First-principles data

Compound, System, Method, Remark, Result
Ru(10-10) with 4.4×10¹⁴ F/cm² on its terrace, "etch step *RuO3 + *F → RuO3F(g) (the Ru is an adatom, and takes F from the terrace), simulation cell with a 0.92 nm² cross-section parallel to the surface", r2SCAN+rVV10, not checked against measurements; r2SCAN+rVV10's magnetism here may be an artefact; the open-shell product is less sure, reaction energy including product desorption 6.82 eV
amorphous SiO2 surface with an OH density of 4.1 nm⁻², "reaction O-H* + O-Cu(acac)* → (O)2Cu* + Hacac (later ligand exchange; following O-H* + Cu(acac)2 → O-Cu(acac)* + Hacac; the grafted Cu is bonded to one O and one OH of the surface), cell cross-section 1.45 nm² parallel to the surface", RPBE//r2SCAN+rVV10, not checked against measurements; may be largely strain; one patch of a glass that a learned potential made, "ΔE_rxn (separated products) 1.11 eV; reaction energy, final state = products on the surface before desorption 0.79 eV; desorption energy of the volatile product 0.32 eV"
surface reaction cyclo[CCHCHCH(O)CHCH](ads) → cyclo[CCCHCH(O)CHCH](ads) + H(ads) on Ir(100), -, optB88-vdW//rev-vdW-DF2, not checked against measurements, ΔE_rxn (species adsorbed separately) 0.02 eV
the reaction CH3OH* → CH3* + OH* on Mo(321) precovered with 7.2 Cl per nm², 1.11 nm² cell, RPBE//rev-vdW-DF2, not checked against measurements, ΔE_rxn (species adsorbed separately) -1.26 eV
"Ge(100)-(2×1), with one Br on each dimer atom", "etch step (*Ge)2GeBr2 + HCl(g) → (*Ge)GeBr2Cl + *GeH (HCl breaking the Ge-Ge back bond; once the site has reacted with 1 Br2), 1.28 nm² cell", RPBE//r2SCAN+rVV10, not checked against measurements; includes the strain of a crowded layer; one ligand starts as a bridge to another atom; other bonds change too, relative energy of the product (separated reactants = 0) 0.50 eV
reaction Hf(HN(CH3)2)(N(CH3)2)CpN* → Hf(N(CH3)2)CpN* + HN(CH3)2* on Hf/N-terminated HfN(100), -, optB88-vdW//rev-vdW-DF2, this method puts whole depositions too far uphill, ΔE_rxn (species adsorbed separately) -0.33 eV
AlCl3F* → AlCl3* + F* on the Al-terminated D0₂₃ ZrAl3(110) surface, -, optB88-vdW//rev-vdW-DF2, this method puts whole depositions too far uphill, ΔE_rxn (species adsorbed separately) -0.17 eV
otherwise H-covered 3C-SiC(001)-2×1, "reaction SiH3* + H* → SiH2* + H2(g) (elimination from an adsorbed fragment; the group's H leaves with the other site's H) at the two atoms of one dimer (Si-SiH3 and Si-H), cell cross-section 1.52 nm² parallel to the surface", RPBE//r2SCAN+rVV10, not checked against measurements; the path's product lies well above the lowest, "ΔE_rxn (separated products) 2.47 eV; reaction energy, final state = products on the surface before desorption 2.48 eV; desorption energy of the volatile product -0.01 eV"